First-principles data

With r2SCAN+rVV10, we obtain for Pca2₁ HfO2 ((111) film at -1% in-plane biaxial strain, single-domain switching, polar and nonpolar (spacer) layers trading places) (remark: another path to the same state is lower) a transition-state cell volume normalized per cation site of 34.32 Å³ and a computed electronic band gap (at the transition state) of 5.35 eV.
With r2SCAN+rVV10, we obtain for layered hexagonal phase of GaN with a scandium cation fraction of 16.7%, constrained to stay flat (+1% biaxial strain relative to the wurtzite phase's (0001) plane, one Ga40Sc8N48 SQS cell) an average volume per cation of 22.43 Å³, a c/a lattice parameter ratio of 1.485 and a (σ_xx + σ_yy)/2 with z along the plane normal, tensile positive of -14.8 GPa.
Calculations on t-phase HfO2 (space group P42/nmc) with 3.12 cation% La and 3.12 cation% Nb (fully relaxed Hf30LaNbO64 supercell, one special quasi-random structure) with r2SCAN+rVV10 (remark: the tetragonal cell is distorted, and is tetragonal only on average) yield an average volume per cation of 33.66 Å³.
Calculations on Hf0.5Zr0.5O2, tetragonal, S.G. P42/nmc, 25% of cation sites occupied by Ge (fully relaxed Hf12Zr12Ge8O64 supercell, one special quasi-random structure) with r2SCAN+rVV10 (remark: the tetragonal cell is distorted, and is tetragonal only on average) yield an average volume per cation of 32.79 Å³.